Simulation summary

Compound & Space group & Method & Total magnetic moment per atom [μB per atom] \\
\hline
Li₂PdF₅ (lithium palladium fluoride) & No. 87 & r²SCAN & 0.0 \\
cesium platinide & No. 62 & PBE & 0.0 \\